First-principles data

Al<sub>5</sub>Ni<sub>3</sub>PtCo (P4mm, tetragonal), P4mm ordering, 9% unlike pairs by DFT (PBEsol) -> average volume per atom 12.2 Å3/atom
VRhCoIr (Pmmm) by PET-OMat-S (machine-learned potential) -> average volume per atom 13.0 Å3/atom
NbYN<sub>2</sub> (P3m1, trigonal), P3m1 ordering, 25% unlike pairs by DFT (PBEsol) -> average volume per atom 12.0 Å3/atom
MgPb4S5 (R-3m) by MACE-MPA-0 (machine-learned potential) -> average volume per atom 25.3 Å3/atom